First-principles data

Within PBEsol (partly with r2SCAN force constants) + T-matrix and Boltzmann transport, Siᵢ in cubic boron monophosphide (1E20 defects/cc, defect charge +2, free-carrier scattering off) (remark: the same calculation in r2SCAN missed its lab check on dopants that give free carriers; from a small supercell, whose images affect the defect strongly; the force constants are rough) is found to have a mean phonon-defect scattering rate (1.5 THz) of 0.12 ns⁻¹, a mean phonon-defect scattering rate (2 THz) of 0.39 ns⁻¹, a mean phonon-defect scattering rate (3 THz) of 2.5 ns⁻¹, a mean phonon-defect scattering rate (4 THz) of 12 ns⁻¹, a mean phonon-defect scattering rate (6 THz) of 200 ns⁻¹ and a mean phonon-defect scattering rate (8 THz) of 150 ns⁻¹.
Within HSE06 (partly with r2SCAN force constants) + T-matrix and Boltzmann transport, Be_{Ga} in beta-gallium sesquioxide in C2/m, #12 (Ga_tet site, -1 charge state, n_def = 1×10²⁰ cm⁻³, scattering by free carriers not included) (remark: the same calculation in r2SCAN missed its lab check on dopants that give free carriers; the defect's scattering is probably a little low; the change in the bonds probably reaches beyond the atoms calculated) is found to have a mean phonon-defect scattering rate (1.5 THz) of 0.62 ns⁻¹, a mean phonon-defect scattering rate (2 THz) of 2.7 ns⁻¹, a mean phonon-defect scattering rate (3 THz) of 9.3 ns⁻¹, a mean phonon-defect scattering rate (4 THz) of 48 ns⁻¹ and a mean phonon-defect scattering rate (6 THz) of 70 ns⁻¹.
W_{C} in carbon in Fd3̄m, #227 (charge state +1, 1 unpaired electron, free-carrier scattering neglected, defect concentration 1 × 10²⁰ cm⁻³) was studied in r2SCAN + T-matrix and Boltzmann transport (remark: this method missed its lab check on dopants that give free carriers; leaves out scattering by the defect's spin or reorientation; rough, as its electronic state depends on the k-points; the force constants are rough), where its mean phonon-defect scattering rate (4 THz) equals 1600 ns⁻¹, its mean phonon-defect scattering rate (6 THz) equals 52 ns⁻¹, its mean phonon-defect scattering rate (8 THz) equals 66 ns⁻¹, its mean phonon-defect scattering rate (12 THz) equals 190 ns⁻¹, its mean phonon-defect scattering rate (16 THz) equals 250 ns⁻¹ and its mean phonon-defect scattering rate (24 THz) equals 140 ns⁻¹.
Hᵢ in 3C-carborundum (1E20 defects/cc, defect charge +1, free-carrier scattering off) was studied in r2SCAN + T-matrix and Boltzmann transport (remark: this method missed its lab check on dopants that give free carriers; the defect's scattering is probably a little low; rough, as an atom is too loosely held to be harmonic; its structure depends on the supercell's size), where its mean phonon-defect scattering rate (2 THz) equals 730 ns⁻¹, its mean phonon-defect scattering rate (3 THz) equals 13 ns⁻¹, its mean phonon-defect scattering rate (4 THz) equals 10 ns⁻¹, its mean phonon-defect scattering rate (6 THz) equals 92 ns⁻¹, its mean phonon-defect scattering rate (8 THz) equals 28 ns⁻¹ and its mean phonon-defect scattering rate (12 THz) equals 65 ns⁻¹.